Calculated properties

- ordered In0.5Ga0.5Se [P63mc, hexagonal], sheet, 1-layer-thick film: HSE06@PBE (remark: doubtful) CBM depth below vacuum 4.15 eV
- ferroelectric NaNO2, (110) surface plane, 5.9 Å thick film: DFT (r2SCAN) CBM depth below vacuum 2.97 eV
- ordered In0.4Ga0.4Al0.2P [R3m, rhombohedral], (11-20) surface plane, 4.0 Å thick film: DFT (r2SCAN) CBM depth below vacuum 3.63 eV
- wurtzite GaSb, (11-20) surface plane, 8.6 Å thick film: HSE06@PBE CBM depth below vacuum 3.64 eV [measured: GaSb (cubic, F-43m): electron affinity = 4.06 eV (300 K)]
- ordered In0.25Ga0.25Al0.5N [I-4, tetragonal], (100) surface plane, 9.0 Å thick film: PBE0@PBE CBM depth below vacuum 3.75 eV
- Li3AlGa2S6 (lithium aluminum gallium sulfide) [C2, monoclinic], sheet, 1-layer-thick film: PBE+D3 CBM depth below vacuum 4.20 eV
- norsethite BaMgC2O6 [R-3m, rhombohedral], (11-20) surface plane, 7.5 Å thick film: DFT-LDA CBM depth below vacuum 2.97 eV
- ordered Ge0.5Si0.5O2 [P21/c, monoclinic], (001) surface plane, 4.7 Å thick film: DFT (PBEsol) CBM depth below vacuum 4.00 eV
- Sn2S3Se, sheet: DFT-LDA CBM depth below vacuum 5.51 eV
- GaAs (gallium arsenide), (110) surface plane, 6.1 Å thick film: DFT-LDA CBM depth below vacuum 4.78 eV [measured: electron affinity = 4.07 eV (single crystal, (110) face, photoelectric threshold minus gap)]
- alpha-GeTe [R3m], (11-20) surface, 16.6 Å film: HSE06@PBE CBM depth below vacuum 3.92 eV [measured: GeTe (R3m): electron affinity = 4.2 eV (2e+20 carriers per cm³, from Al-Al2O3-GeTe junction, tunnelling)]
- GeBiSbTe4 [R3m], sheet, 1 layer: DFT (r2SCAN) (remark: doubtful) CBM depth below vacuum 4.71 eV
- AlAs (aluminum arsenide), (110) surface plane, 4.1 Å thick film: DFT (PBEsol) CBM depth below vacuum 3.77 eV [measured: AlAs (F-43m): electron affinity = 3.5 eV (300 K)]
- SrF2 (strontium fluoride), (110) film, ca. 8 Å thick: HSE06@PBE CBM depth below vacuum 0.82 eV
- ordered Al0.75Ga0.25P [Cm, monoclinic], (010) surface plane, 3.9 Å thick film: PBE+D3(BJ) CBM depth below vacuum 3.62 eV
- InSb (indium antimonide), (110) film, ca. 9 Å thick: PBE+D2 CBM depth below vacuum 3.86 eV